Calculated properties

Ca2Ag2In (Immm, #71)
functional: r2SCAN
average QTAIM charge of Ca: 1.37 e
average QTAIM charge of Ag: -0.96 e
average QTAIM charge of In: -0.81 e